First-principles data

| Compound | Space group | System | Functional | Result |
|---|---|---|---|---|
| AsNa | P2_1/c, monoclinic | - | r²SCAN+rVV10 | D_calc 3.54 g/cm³; energy above the convex hull of competing phases -31 meV per atom; atomization energy per atom 2.61 eV atom⁻¹ |
| MgMn3Mo4O16 | C2/m, monoclinic | - | r²SCAN+U | D_calc 4.14 g/cm³; energy above the convex hull of competing phases 18 meV per atom |
| RbGdIn7Ga3Te12 | C2 | - | r²SCAN+rVV10 | D_calc 5.96 g/cm³; energy above the convex hull of competing phases 101 meV per atom; atomization energy per atom 3.13 eV atom⁻¹ |
| Al12Pd7Ta | P3m1, trigonal | nonmagnetic calculation | DFT (r2SCAN) | D_calc 6.34 g/cm³; atomization energy per atom 4.60 eV atom⁻¹; DOS at E_F 0.37 per eV per atom |
| Ba8Co5Ge7O28 | P1 | - | r²SCAN+U | D_calc 4.99 g/cm³; energy above the convex hull of competing phases 18 meV per atom |
| Mn2GaO6 | P42/mnm | - | DFT (r2SCAN) | D_calc 5.40 g/cm³; energy above the convex hull of competing phases 106 meV per atom; atomization energy per atom 4.74 eV atom⁻¹; DOS at E_F 0.52 per eV per atom |
| BiTaSeS2 | Pma2 | - | r²SCAN+D4 | D_calc 8.01 g/cm³; energy above the convex hull of competing phases 32 meV per atom; DOS at E_F 0.42 per eV per atom |
| Bi2Hf3Os2 | I4/mmm, tetragonal | - | DFT (r2SCAN) | D_calc 14.13 g/cm³; energy above the convex hull of competing phases 33 meV per atom; atomization energy per atom 6.18 eV atom⁻¹; DOS at E_F 0.26 per eV per atom |
| Pt4Br7F9 | P2 | - | rev-vdW-DF2 | D_calc 6.39 g/cm³; energy above the convex hull of competing phases 45 meV per atom |
| PdGaF7 | P-1 | - | r²SCAN+rVV10 | D_calc 4.91 g/cm³; energy above the convex hull of competing phases 66 meV per atom; atomization energy per atom 3.53 eV atom⁻¹ |
| HfRaS3 | Pnma, orthorhombic | - | r²SCAN+rVV10 | D_calc 6.65 g/cm³; energy above the convex hull of competing phases -13 meV per atom; atomization energy per atom 5.65 eV atom⁻¹ |
| Cs2CuNbTe4 | Fddd, orthorhombic | - | DFT (r2SCAN) | D_calc 4.75 g/cm³; energy above the convex hull of competing phases 2 meV per atom; atomization energy per atom 3.44 eV atom⁻¹ |
| ordered OsTe1.5Se0.5 | P2_1, monoclinic | - | r²SCAN+rVV10 | D_calc 11.11 g/cm³; energy above the convex hull of competing phases 37 meV per atom; atomization energy per atom 4.72 eV atom⁻¹ |
| ordered Hf0.5Ti0.5S3 | Pm, monoclinic | - | r²SCAN+rVV10 | D_calc 4.45 g/cm³; energy above the convex hull of competing phases 10 meV per atom; atomization energy per atom 5.02 eV atom⁻¹ |
| As8Mo9V | P4/m, tetragonal | - | DFT-PBEsol | D_calc 8.53 g/cm³; energy above the convex hull of competing phases -12 meV per atom; DOS at E_F 0.44 per eV per atom |
| NbW8 | I4/mmm, tetragonal | - | DFT (r2SCAN) | D_calc 17.91 g/cm³; energy above the convex hull of competing phases 4 meV per atom; atomization energy per atom 7.83 eV atom⁻¹; DOS at E_F 0.35 per eV per atom |
| AlBiTa6 | I4/mmm, tetragonal | - | DFT (r2SCAN) | D_calc 13.75 g/cm³; energy above the convex hull of competing phases 50 meV per atom; atomization energy per atom 6.77 eV atom⁻¹; DOS at E_F 0.66 per eV per atom |
| Al3Br2Li2NaSb2Te2 | Pmc2_1, orthorhombic | - | r²SCAN+rVV10 | D_calc 3.67 g/cm³; energy above the convex hull of competing phases 32 meV per atom; atomization energy per atom 3.34 eV atom⁻¹ |
| NTeTh | P4/nmm, tetragonal | - | DFT (r2SCAN) | D_calc 9.11 g/cm³; energy above the convex hull of competing phases 182 meV per atom; atomization energy per atom 5.87 eV atom⁻¹; DOS at E_F 0.74 per eV per atom |
| KZr10O2N9 | P-3m1 | no spin | DFT (r2SCAN) | D_calc 6.72 g/cm³; atomization energy per atom 6.91 eV atom⁻¹; DOS at E_F 0.219 per eV per atom |
| Ge6KN10Si2Te4Zr30 | P2/m, monoclinic | - | DFT (r2SCAN) | D_calc 6.47 g/cm³; energy above the convex hull of competing phases 16 meV per atom; atomization energy per atom 6.22 eV atom⁻¹; DOS at E_F 0.38 per eV per atom |
| HgMg3O16S4 | P-4m2, tetragonal | - | DFT (r2SCAN) | D_calc 4.13 g/cm³; energy above the convex hull of competing phases 108 meV per atom; atomization energy per atom 4.39 eV atom⁻¹ |
| Al2BiO6Y | R3, rhombohedral | - | DFT (r2SCAN) | D_calc 7.06 g/cm³; energy above the convex hull of competing phases 67 meV per atom; atomization energy per atom 5.98 eV atom⁻¹ |
| YGeTe3 | P-31c | - | DFT (r2SCAN) | D_calc 5.12 g/cm³; energy above the convex hull of competing phases -15 meV per atom; atomization energy per atom 3.85 eV atom⁻¹ |